According to TASK, the (110) surface of Zr2InAl [P4/mmm] (6.5 Å film) has a DOS near EF (about ±0.2 eV) of 0.741 states/eV per atom.
At the HSE06 hybrid DFT level, the neutral Ti vacancy (6-fold site) in Ti3ZnC2 MAX phase (pure-element reservoirs, 48-atom supercell) (remark: doubtful: it includes the strain energy of another functional's geometry) shows a defect formation energy of 8.15 eV.